Computed values

Crystal & Space group & System & Theory & Remark & Result \\
\hline
Si-terminated hexagonal MoSi2(10-11) with one Mo atom 1.2 Å below the surface replaced by S & - & structural relaxation displaces sulfur from the site & rev-vdW-DF2 & - & height of S above the clean surface's top atoms 0.78 Å; displacement of S from the lattice site 2.19 Å; distance from S to the nearest Si 2.18 Å; Bader charge of S -1.15 e; largest displacement of a host atom 0.92 Å \\
gas-phase protolysis Ir(CH2CHCHCH2)Cp + HI → Ir(CH2CHCHCH2)I + CpH & - & - & transition-state theory with Eckart tunneling on PW6B95-D3(BJ)//ωB97X-D3(BJ) & the same calculation in ωB97M-V missed its lab check on rates & log10 of the rate constant in cm³ molecule⁻¹ s⁻¹ (100 °C, high-pressure limit) -27.0; log10 of the rate constant in cm³ molecule⁻¹ s⁻¹ (200 °C, high-pressure limit) -24.1; log10 of the rate constant in cm³ molecule⁻¹ s⁻¹ (300 °C, high-pressure limit) -22.3; log10 of the rate constant in cm³ molecule⁻¹ s⁻¹ (400 °C, high-pressure limit) -20.9 \\
Br/Al(100) with 3.1 Br atoms nm⁻² adsorbed on the originally clean surface & - & reaction Br(g) → Br(surface), 1.27 nm² slab cell & rev-vdW-DF2//r²SCAN+rVV10 & r2SCAN+rVV10 missed its lab check; a rebuilt layer, which a real surface needn't reach & mean reaction energy (from zero up to this coverage) -3.10 eV \\
gaseous Fe(CO)3(PF3) & - & name: tricarbonyl(trifluorophosphine)iron & B2GP-PLYP-D3(BJ)//ωB97X-D3(BJ) & the singlet is spin-contaminated, so the true gap is probably about twice this; a ground state's spin is unsure; spin-contaminated & electronic energy of the singlet relative to the triplet -0.17 eV \\
gas-phase oxidative addition Rh(acac)(COD) + CH3CH2I → Rh(C2H5)(acac)(COD)I & - & acac: acetylacetonate, cod: 1,5-cyclooctadiene & ωB97X-D3(BJ) & - & Hirshfeld charge on the Rh in the product 0.42 e \\
reaction Si3H8* → SiH3SiH2SiH2* + H* on Si-terminated PtSi(011) (axes b < a < c) precovered with 4.4 PF3 per nm² & - & slab cell with a surface area of 1.58 nm² & rev-vdW-DF2 & the layer has a lower arrangement that the search missed; the search may have missed a lower arrangement of the layer; the saddle is mainly another motion than the bond's breaking & Si-H distance in the transition state (breaking bond) 1.59 Å; magnitude of the transition state's imaginary frequency (rigid slab) 73 cm-1; net Bader charge on the adsorbate in the transition state 0.21 e; zero-point correction to the forward barrier -0.05 eV \\
Si2N2O & Cmc21 & interstitial S, in the lowest form on its migration path & DFT (PBEsol) & not checked against measurements & lowest principal value of the elastic dipole (positive if it expands the crystal) (charge -2, Fermi level at the valence band top) 6.2 eV; middle principal value of the elastic dipole (positive if it expands the crystal) (charge -2, Fermi level at the valence band top) 14.7 eV; highest principal value of the elastic dipole (positive if it expands the crystal) (charge -2, Fermi level at the valence band top) 24.0 eV \\
Si vacancy with added 2 H near the interface of pseudomorphic Si0.75Ge0.25 on Si(001) & - & at a depth of 3.4 Å in the Si from interface 1 & HSE06 hybrid DFT & one site in one model; not checked against measurements & binding energy (positive if bound) relative to 2 free H atoms (charge +2 before and after) 5.81 eV; binding energy (positive if bound) relative to 2 free H atoms (charge +1 before and after) 5.99 eV; binding energy (positive if bound) relative to 2 free H atoms (charge -1 before and after) 5.98 eV; binding energy (positive if bound) relative to 2 free H atoms (charge -2 before and after) 5.55 eV; binding energy (positive if bound) relative to 2 free H atoms (Fermi level at the CBM of Si0.75Ge0.25) 5.67 eV \\